First-principles data

substitutional N on the O site plus added F near the a-SiO2/a-InGaZnO4 heterointerface (interface model 2), 3.5 Å deep in a-InGaZnO4, measured from interface 1 by HSE (remark: one site in one model; the glass itself may hold the carrier; includes a wider rearrangement of the stack; an unsure charge correction; this method missed its lab check) => transition level above valence band of amorphous InGaZnO4 (+6/+4) 0.65 eV